Calculated properties

[r2SCAN ΔSCF on r2SCAN+rVV10 geometries] bare Co(0001), surface Co atom (bonded to 9 Co, and to F of the adsorbate; 0.2 Å above the adsorbate-free surface's top heavy atom; one of 2 alike) beside intact adsorbed HfF4, coverage 1.19 per nm² (remark: its lab check passed, but had no case like this; its calibration, in a metal, may not carry over; about the mean of a spin-split line): BE(Co 2p3/2) relative to the Fermi edge with single-line experimental calibration = 778.33 eV